Simulation summary

According to PET-OMAD-S (machine-learned potential), Ag3Cu3Sn2 in Pmm2 (+2.25% shear strain between [010] and [100]) has an energy relative to the unstrained cell of 0.727 meV/atom and a shear stress of 0.749 GPa.
According to DFT (PBE), Ga4N3As in Pmm2 (+0.75% shear strain between [010] and [100]) has a density of states within about 0.2 eV of the Fermi level of 0.087 states/eV per atom, an energy relative to the unstrained cell of 0.126 meV/atom and a shear stress of 0.379 GPa.
At the LAK level, Co₃Fe in Pm3̄m shows a volume of 12 Å³ per atom.
According to MACE-MPA-0 (machine-learned potential), ordered Sn₀.₂Ge₀.₈ in R3m (-1.2% biaxial strain in the (010) plane) has an energy relative to the unstrained cell of 2.827 meV/atom and a mean in-plane stress, positive in tension of -1.485 GPa.
According to PBE+D3(BJ), MoReS₂Se₂ in P6̄m2 (-1.5% uniaxial strain along [11-20]) has a volume of 18 Å³ per atom.
According to DFT (PBE), LuSc3Ga2Al2O12 in R3 has a computed band gap of 4.3 eV.
At the DFT (r2SCAN) level, Pb₃HfTi₂O₉ in Cmmm shows a density of 8.955 g/cm³, a mean distance to the nearest neighbour of 2.099 Å, a lattice constant a of 5.657 Å, a lattice constant b of 16.96 Å, a lattice constant c of 4.020 Å and a mean distance from the Hf site to its 6 nearest neighbours of 2.052 Å.
According to MACE-MPA-0 (machine-learned potential), Ga₂AlN₂As in P3m1 (+3.6% uniaxial strain along [11-20]) has a volume of 15 Å³ per atom.